According to PET-OMat-S (machine-learned potential), Mg1 N1 Ti3 (No. 221) has an E_f of -0.7 eV/atom.
At the vdW-DF-cx level, Al4 As4 Ga1 In1 P2 (No. 12) (remark: doubtful: it includes the strain energy of another functional's geometry) shows an E_f of -0.2 eV/atom.
At the MACE-MPA-0 (machine-learned potential) level, Ca1 Ge2 Pt1 (No. 166) shows an E_f of -0.7 eV/atom.
According to GGA-PBEsol, Cr2 Ir5 Ni1 (No. 139) has an E_f of -0.1 eV/atom.
According to optB88-vdW, Y2ZnMnO6 (C2/m) (spins ferromagnetic) (remark: doubtful: it includes the strain energy of another functional's geometry) has an E_f of -3.0 eV/atom.
According to GGA-PBEsol, Au5 Mn1 (No. 12) has an E_f of 0.0 eV/atom.
According to SCAN+rVV10, TiWS3Se (R3m) (remark: doubtful: it includes the strain energy of another functional's geometry) has an E_f of -1.0 eV/atom.
At the r²SCAN level, Ti4GaC2S (P-6m2) shows an E_f of -1.2 eV/atom.
At the GGA-PBEsol level, Ag3 Co2 Ti3 (No. 166) shows an E_f of 0.2 eV/atom.
According to vdW-DF-cx, Pt1 Te6 Ti1 V1 (No. 8) (remark: doubtful: it includes the strain energy of another functional's geometry) has an E_f of -0.4 eV/atom.
At the LDA level, Zr2SiC (P63/mmc) shows an E_f of -0.9 eV/atom.
According to PET-OMAD-S (machine-learned potential), YZn2Ga (Cmcm) has an E_f of -0.5 eV/atom.